First-principles data

BaAg2SnS2Se2 [C2], (100) surface, 8.2 Å film by PBEsol → electron affinity χ 4.0 eV
Al$_{2}$BP$_{3}$, (100) film, thickness t ≈ 7 Å (ordered-cell indices), As substitution at the outermost P sites by r2SCAN → electron affinity χ 4.6 eV
Cs2SnCl3Br [I4mm], (100) surface, 13.7 Å film by HSE06 → electron affinity χ 2.2 eV
CaAg$_{2}$ZnF$_{8}$(010) [C2/m, monoclinic], t$_{film}$ = 6.9 Å by LDA → electron affinity χ 8.0 eV
La2CoAlO6 [R-3], (11-20) surface, 10.7 Å film by EV93 → electron affinity χ 3.9 eV
Ge$_{2}$Sb$_{2}$SeTe$_{4}$(010) [Cm, monoclinic], t$_{film}$ = 8.9 Å by LDA → electron affinity χ 4.6 eV
MgSnSi2O6 [R3], sheet, 1 layer by r2SCAN-L (remark: doubtful) → electron affinity χ 0.7 eV
SrBe2PAs [I4mm], (100) surface, 3.7 Å film by TASK (remark: doubtful: the cells may differ in a second way, such as a distortion that only some of them made, so their differences needn't come from the stated change) → electron affinity χ 2.2 eV
CaPuO4 [R-3m], (11-20) surface, 3.8 Å film by r2SCAN → electron affinity χ 3.9 eV
ordered GaP$_{0.2}$Sb$_{0.8}$(100) [Imm2, orthorhombic], t$_{film}$ = 8.5 Å by HSE12 → electron affinity χ 3.7 eV
gallium niobate(001) [P2/c, monoclinic], t$_{film}$ = 4.9 Å by HSE06 → electron affinity χ 3.8 eV
Ba3In2Bi4, (010) film, about 7 Å thick (on the ordered crystal's own axes), with Ga for the outermost In by r2SCAN → electron affinity χ 3.0 eV
Na$_{2}$Li$_{2}$SrP$_{2}$(11$\bar{2}$0) [R$\bar{3}$m, rhombohedral], t$_{film}$ = 8.8 Å by HSE12s → electron affinity χ 2.3 eV
InAl$_{4}$As$_{2}$Sb$_{3}$(010) [Cm, monoclinic], t$_{film}$ = 8.5 Å by rMS-RPBEl → electron affinity χ 3.9 eV
corundum-type indium oxide(11$\bar{2}$0) [R$\bar{3}$c, rhombohedral], t$_{film}$ = 5.5 Å by PBEsol → electron affinity χ 5.6 eV [expt.: In2O3 (Ia-3): electron affinity 4.45 eV]
Sn2SSe3 [P2/m], sheet, 2 layers by LDA → electron affinity χ 5.5 eV
beta-RbCrCl$_{3}$(100) [C2/m, monoclinic], t$_{film}$ = 18.0 Å by HISS (remark: not the ground state) → electron affinity χ 1.6 eV
(100)-oriented BaAgBiS3 surface [P2_1/m], 8.2 Å thick layer by HLE17 → electron affinity χ 5.5 eV
ordered Cd$_{0.5}$Zn$_{0.5}$S(110) [Pmc2$_{1}$, orthorhombic], t$_{film}$ = 3.4 Å by LDA → electron affinity χ 3.6 eV
InAl$_{2}$As$_{2}$Sb(100) [I$\bar{4}$m2, tetragonal], t$_{film}$ = 8.5 Å by HSE03 → electron affinity χ 3.9 eV
ordered In$_{0.2}$Al$_{0.8}$Sb(100) [I$\bar{4}$m2, tetragonal], t$_{film}$ = 6.6 Å by HSE06 → electron affinity χ 4.7 eV
Pb$_{2}$Cd$_{2}$SnSe$_{5}$(11$\bar{2}$0) [R$\bar{3}$m, rhombohedral], t$_{film}$ = 8.4 Å by r2SCAN → electron affinity χ 3.6 eV
In$_{2}$F$_{3}$(110) [C2/m, monoclinic], t$_{film}$ = 8.2 Å by HSE06 → electron affinity χ 3.1 eV
Ga$_{6}$Te$_{4}$SeS, sheet by PBEsol (remark: doubtful) → electron affinity χ 3.7 eV
KLiZnTe$_{2}$(100) [C2/m, monoclinic], t$_{film}$ = 12.0 Å by PBEsol → electron affinity χ 2.7 eV
Pb$_{3}$SnSe$_{4}$(100) [I4/mmm, tetragonal], t$_{film}$ = 12.1 Å by PBEsol → electron affinity χ 3.6 eV
Y$_{2}$CN$_{2}$O$_{2}$(11$\bar{2}$0) [P$\bar{3}$m1, trigonal], t$_{film}$ = 7.4 Å by PBEsol → electron affinity χ 1.6 eV
R-niobium pentoxide(010), t$_{film}$ = 9.6 Å by HSE03 → electron affinity χ 3.8 eV [expt.: Nb2O5 (phase not stated): electron affinity 4.25 eV]
K$_{2}$PdF$_{3}$Br(010) [Amm2, orthorhombic], t$_{film}$ = 19.8 Å by r2SCAN → electron affinity χ 3.9 eV
MgGe$_{2}$I$_{6}$ [C2/m, monoclinic], sheet, layer count 2 by vdW-DF2 → electron affinity χ 3.4 eV
GaB$_{4}$As$_{5}$(100) [Imm2, orthorhombic], t$_{film}$ = 3.5 Å by PBEsol → electron affinity χ 4.1 eV
InGaAlP$_{3}$(010) [Cc, monoclinic], t$_{film}$ = 5.9 Å by HISS → electron affinity χ 4.4 eV